Crystal & Method & Remark & Result \\
\hline
amorphous hafnium aluminum zirconium silicon oxide (Al/(Hf+Al+Zr+Si) = 0.16, Zr/(Hf+Al+Zr+Si) = 0.16, Si/(Hf+Al+Zr+Si) = 0.08) & r2SCAN+rVV10 & a learned potential made the glass; this method failed its lab check; its conductivities tend to be low & κ_AF(100 K) 0.387 W m-1 K-1; κ_AF(150 K) 0.550 W m-1 K-1; κ_AF(200 K) 0.678 W m-1 K-1; κ_AF(250 K) 0.773 W m-1 K-1; κ_AF(400 K) 0.930 W m-1 K-1; κ_AF(500 K) 0.979 W m-1 K-1 \\
amorphous titanium lanthanum oxide (La/(Ti+La) = 0.32) & r2SCAN+rVV10 & a learned potential made the glass; this method failed its lab check; its conductivities tend to be low & κ_AF(600 K) 1.11 W m-1 K-1 \\
amorphous Hf-Ti-Zr-O (cation ratio Hf:Ti:Zr = 79:12:9) & r2SCAN+rVV10 & a learned potential made the glass; this method failed its lab check; its conductivities tend to be low & κ_AF(100 K) 0.426 W m-1 K-1; κ_AF(150 K) 0.603 W m-1 K-1; κ_AF(200 K) 0.739 W m-1 K-1; κ_AF(250 K) 0.839 W m-1 K-1; κ_AF(400 K) 1.00 W m-1 K-1; κ_AF(500 K) 1.05 W m-1 K-1 \\
amorphous Al50Si20Hf18La12 oxide & r2SCAN+rVV10 & a learned potential made the glass; this method failed its lab check; its conductivities tend to be low & κ_AF(600 K) 1.06 W m-1 K-1 \\
amorphous Zn60Ga20W20 oxide & r2SCAN+rVV10 & a learned potential made the glass; this method failed its lab check; its conductivities tend to be low & κ_AF(100 K) 0.398 W m-1 K-1; κ_AF(150 K) 0.508 W m-1 K-1; κ_AF(200 K) 0.581 W m-1 K-1; κ_AF(250 K) 0.631 W m-1 K-1; κ_AF(400 K) 0.711 W m-1 K-1; κ_AF(500 K) 0.736 W m-1 K-1 \\
amorphous aluminum yttrium strontium oxide (Y/(Al+Y+Sr) = 0.25, Sr/(Al+Y+Sr) = 0.13) & r2SCAN+rVV10 & a learned potential made the glass; this method failed its lab check; its conductivities tend to be low & κ_AF(100 K) 0.444 W m-1 K-1; κ_AF(150 K) 0.634 W m-1 K-1; κ_AF(200 K) 0.770 W m-1 K-1; κ_AF(250 K) 0.868 W m-1 K-1; κ_AF(400 K) 1.03 W m-1 K-1; κ_AF(500 K) 1.08 W m-1 K-1 \\
amorphous Ge–Sb–Te–Se (22 at.% Ge, 20 at.% Sb, 33 at.% Te and 25 at.% Se) & r2SCAN+rVV10 & a learned potential made the glass; this method failed its lab check; its conductivities tend to be low & κ_AF(600 K) 0.156 W m-1 K-1 \\
amorphous In–Sb–Te–Se (17 at.% In, 12 at.% Sb, 63 at.% Te and 8 at.% Se) & r2SCAN+rVV10 & a learned potential made the glass; this method failed its lab check; its conductivities tend to be low & κ_AF(100 K) 0.136 W m-1 K-1; κ_AF(150 K) 0.141 W m-1 K-1; κ_AF(200 K) 0.143 W m-1 K-1; κ_AF(250 K) 0.144 W m-1 K-1; κ_AF(400 K) 0.146 W m-1 K-1; κ_AF(500 K) 0.146 W m-1 K-1 \\
amorphous zinc indium silicon oxide (In/(Zn+In+Si) = 0.13, Si/(Zn+In+Si) = 0.1) & r2SCAN+rVV10 & a learned potential made the glass; this method failed its lab check; its conductivities tend to be low & κ_AF(600 K) 0.781 W m-1 K-1 \\
amorphous tantalum aluminum gallium oxide (Al/(Ta+Al+Ga) = 0.26, Ga/(Ta+Al+Ga) = 0.05) & r2SCAN+rVV10 & a learned potential made the glass; this method failed its lab check; its conductivities tend to be low & κ_AF(100 K) 0.349 W m-1 K-1; κ_AF(150 K) 0.473 W m-1 K-1; κ_AF(200 K) 0.564 W m-1 K-1; κ_AF(250 K) 0.632 W m-1 K-1; κ_AF(400 K) 0.751 W m-1 K-1; κ_AF(500 K) 0.793 W m-1 K-1 \\
amorphous hafnium silicon aluminum oxide (Si/(Hf+Si+Al) = 0.34, Al/(Hf+Si+Al) = 0.11) & r2SCAN+rVV10 & a learned potential made the glass; this method failed its lab check; its conductivities tend to be low & κ_AF(600 K) 0.785 W m-1 K-1 \\
amorphous Sb–Te–Se (40 at.% Sb, 26 at.% Te and 34 at.% Se) & r2SCAN+rVV10 & a learned potential made the glass; this method failed its lab check; its conductivities tend to be low & κ_AF(100 K) 0.160 W m-1 K-1; κ_AF(150 K) 0.169 W m-1 K-1; κ_AF(200 K) 0.173 W m-1 K-1; κ_AF(250 K) 0.175 W m-1 K-1; κ_AF(400 K) 0.177 W m-1 K-1; κ_AF(500 K) 0.177 W m-1 K-1 \\
amorphous Ge23Sb11Se66 & r2SCAN+rVV10 & a learned potential made the glass; this method failed its lab check; its conductivities tend to be low & κ_AF(100 K) 0.128 W m-1 K-1; κ_AF(150 K) 0.136 W m-1 K-1; κ_AF(200 K) 0.140 W m-1 K-1; κ_AF(250 K) 0.142 W m-1 K-1; κ_AF(400 K) 0.145 W m-1 K-1; κ_AF(500 K) 0.145 W m-1 K-1 \\
amorphous IZO (In:Zn = 57:43) & r2SCAN+rVV10 & a learned potential made the glass; this method failed its lab check; its conductivities tend to be low & κ_AF(100 K) 0.459 W m-1 K-1; κ_AF(150 K) 0.594 W m-1 K-1; κ_AF(200 K) 0.685 W m-1 K-1; κ_AF(250 K) 0.747 W m-1 K-1; κ_AF(400 K) 0.838 W m-1 K-1; κ_AF(500 K) 0.864 W m-1 K-1 \\
amorphous SiCaON (33.4 at.% Si, 4.1 at.% Ca, 45.6 at.% O and 16.9 at.% N) & r2SCAN+rVV10 & a learned potential made the glass; this method failed its lab check; its conductivities tend to be low & κ_AF(600 K) 1.17 W m-1 K-1 \\
amorphous Zn60In40 oxide & r2SCAN+rVV10 & a learned potential made the glass; this method failed its lab check; its conductivities tend to be low & κ_AF(600 K) 0.851 W m-1 K-1 \\